WGeSi (I4mm) was studied in PBE+rVV10L, where its resistivity times mean free path, ρλ (in the basal plane) equals 50.99 10⁻¹⁶ Ω m² and its resistivity times mean free path, ρλ (along c) equals 35.75 10⁻¹⁶ Ω m².
Within DFT-r2SCAN, PtCu$_3$ (P$\bar{6}$m2) is found to have a resistivity times mean free path, ρλ (in the basal plane) of 6.845 10⁻¹⁶ Ω m² and a resistivity times mean free path, ρλ (along c) of 11.69 10⁻¹⁶ Ω m².
Within DFT-PBEsol, Ti (titanium) (P6/mmm) is found to have a resistivity times mean free path, ρλ (in the basal plane) of 13.19 10⁻¹⁶ Ω m² and a resistivity times mean free path, ρλ (along c) of 15.25 10⁻¹⁶ Ω m².
Within DFT-PBEsol, δ-TiCu (P4/mmm) is found to have a resistivity times mean free path, ρλ (in the basal plane) of 4.721 10⁻¹⁶ Ω m² and a resistivity times mean free path, ρλ (along c) of 7.673 10⁻¹⁶ Ω m².
Within DFT-PBE, hcp hafnium (at 4 GPa) is found to have a resistivity times mean free path, ρλ (in the basal plane) of 15.12 10⁻¹⁶ Ω m² and a resistivity times mean free path, ρλ (along c) of 11.33 10⁻¹⁶ Ω m².
fcc calcium (-4.5% biaxial strain in the (001) plane) was studied in DFT (LDA), where its resistivity times mean free path, ρλ (in the basal plane) equals 14.38 10⁻¹⁶ Ω m² and its resistivity times mean free path, ρλ (along c) equals 16.14 10⁻¹⁶ Ω m².
AlB2-type magnesium diboride (P6/mmm) (+1.6% uniaxial strain along [0001], other dimensions held) was studied in DFT-PBE, where its resistivity times mean free path, ρλ (in the basal plane) equals 8.387 10⁻¹⁶ Ω m², its resistivity times mean free path, ρλ (along c) equals 11.59 10⁻¹⁶ Ω m², its energy relative to the unstrained cell equals 1.947 meV/atom and its uniaxial stress, positive in tension equals 3.891 GPa.
CaF2-type cobalt disilicide (+1.5% uniaxial strain along [001], other dimensions held) was studied in DFT-PBEsol, where its resistivity times mean free path, ρλ (in the basal plane) equals 9.437 10⁻¹⁶ Ω m², its resistivity times mean free path, ρλ (along c) equals 9.164 10⁻¹⁶ Ω m², its energy relative to the unstrained cell equals 2.230 meV/atom and its uniaxial stress, positive in tension equals 3.736 GPa.
Within DFT-r2SCAN, B2 MgLa (Pm$\bar{3}$m) (+1% uniaxial strain along [001]) is found to have a resistivity times mean free path, ρλ (in the basal plane) of 16.29 10⁻¹⁶ Ω m², a resistivity times mean free path, ρλ (along c) of 15.49 10⁻¹⁶ Ω m², an energy relative to the unstrained cell of 0.216 meV/atom and a uniaxial stress, positive in tension of 0.246 GPa.
AlB2-type TaB2 (P6/mmm) (at 8 GPa) was studied in DFT-PBE, where its resistivity times mean free path, ρλ (in the basal plane) equals 5.769 10⁻¹⁶ Ω m² and its resistivity times mean free path, ρλ (along c) equals 5.583 10⁻¹⁶ Ω m².
Within DFT-r2SCAN, ε-titanium hydride is found to have a resistivity times mean free path, ρλ (in the basal plane) of 16.55 10⁻¹⁶ Ω m² and a resistivity times mean free path, ρλ (along c) of 14.64 10⁻¹⁶ Ω m².
Within DFT-PBEsol, WTiC$_2$ (P$\bar{4}$m2) is found to have a resistivity times mean free path, ρλ (in the basal plane) of 9.585 10⁻¹⁶ Ω m² and a resistivity times mean free path, ρλ (along c) of 15.45 10⁻¹⁶ Ω m².
Within vdW-DF, Al (Fm-3m) (-2% uniaxial strain along [001]) is found to have a resistivity times mean free path, ρλ (in the basal plane) of 5.067 10⁻¹⁶ Ω m², a resistivity times mean free path, ρλ (along c) of 5.267 10⁻¹⁶ Ω m² and a uniaxial stress, positive in tension of -1.495 GPa.
Within DFT-r2SCAN, HfWN (P3m1) (on the lattice of HfWC) is found to have a resistivity times mean free path, ρλ (in the basal plane) of 13.59 10⁻¹⁶ Ω m² and a resistivity times mean free path, ρλ (along c) of 10.12 10⁻¹⁶ Ω m².
B2 ruthenium aluminide (Pm$\bar{3}$m) (-3% biaxial strain in the (001) plane) was studied in DFT-PBE, where its resistivity times mean free path, ρλ (in the basal plane) equals 5.434 10⁻¹⁶ Ω m², its resistivity times mean free path, ρλ (along c) equals 5.798 10⁻¹⁶ Ω m², its energy relative to the unstrained cell equals 26.70 meV/atom and its mean in-plane stress, positive in tension equals -10.73 GPa.
γ-TiAl (P4/mmm) (at 8 GPa) was studied in DFT-PBEsol, where its resistivity times mean free path, ρλ (in the basal plane) equals 7.582 10⁻¹⁶ Ω m² and its resistivity times mean free path, ρλ (along c) equals 9.783 10⁻¹⁶ Ω m².
Within DFT-PBEsol, Ta$_3$Ru$_2$Ga (P4/mmm) is found to have a resistivity times mean free path, ρλ (in the basal plane) of 9.586 10⁻¹⁶ Ω m², a resistivity times mean free path, ρλ (along c) of 24.95 10⁻¹⁶ Ω m², a Poisson's ratio (Hill average) of 0.340, a longitudinal speed of sound in a polycrystal of 4.644 km/s, a transverse speed of sound in a polycrystal of 2.289 km/s and an elastic Debye temperature of 304.6 K.
body-centered tetragonal indium was studied in DFT-PBEsol, where its resistivity times mean free path, ρλ (in the basal plane) equals 6.638 10⁻¹⁶ Ω m² and its resistivity times mean free path, ρλ (along c) equals 7.546 10⁻¹⁶ Ω m².
fluorite-type LaH2 (Fm-3m) (-0.5% biaxial strain in the (001) plane) was studied in DFT-PBEsol, where its resistivity times mean free path, ρλ (in the basal plane) equals 16.60 10⁻¹⁶ Ω m², its resistivity times mean free path, ρλ (along c) equals 16.98 10⁻¹⁶ Ω m², its energy relative to the unstrained cell equals 0.193 meV/atom and its mean in-plane stress, positive in tension equals -0.427 GPa.
Within DFT-PBEsol, TiTaGe$_2$ (P4mm) (on the lattice of TiMoGe2) is found to have a resistivity times mean free path, ρλ (in the basal plane) of 7.559 10⁻¹⁶ Ω m² and a resistivity times mean free path, ρλ (along c) of 18.20 10⁻¹⁶ Ω m².
bcc molybdenum (+0.8% biaxial strain in the (001) plane) was studied in DFT-PBEsol, where its resistivity times mean free path, ρλ (in the basal plane) equals 6.017 10⁻¹⁶ Ω m², its resistivity times mean free path, ρλ (along c) equals 5.853 10⁻¹⁶ Ω m², its energy relative to the unstrained cell equals 3.576 meV/atom and its mean in-plane stress, positive in tension equals 4.406 GPa.
MoP (molybdenum phosphide) (P$\bar{6}$m2) was studied in DFT-r2SCAN, where its resistivity times mean free path, ρλ (in the basal plane) equals 13.07 10⁻¹⁶ Ω m² and its resistivity times mean free path, ρλ (along c) equals 9.186 10⁻¹⁶ Ω m².
Within DFT-PBEsol, HfTaN2 (P-6m2) is found to have a resistivity times mean free path, ρλ (in the basal plane) of 19.12 10⁻¹⁶ Ω m² and a resistivity times mean free path, ρλ (along c) of 7.900 10⁻¹⁶ Ω m².
Within DFT-PBEsol, Os (osmium) (P6$_3$/mmc) (+1.6% biaxial strain in the (0001) plane) is found to have a resistivity times mean free path, ρλ (in the basal plane) of 6.672 10⁻¹⁶ Ω m², a resistivity times mean free path, ρλ (along c) of 4.378 10⁻¹⁶ Ω m², an energy relative to the unstrained cell of 19.52 meV/atom and a mean in-plane stress, positive in tension of 13.09 GPa.